WMoS$_{2}$Se$_{2}$ in P3m1, v$_{W}$ (q = 0) center, 24-atom cell / PBE+D3(BJ) (remark: doubtful: the moment doesn't fit the electron count, so bands are partly filled on this k-mesh) / total spin moment m$_{s}$ of the cell 0.629 Bohr magnetons / maximum atom-resolved spin moment 0.114 Bohr magnetons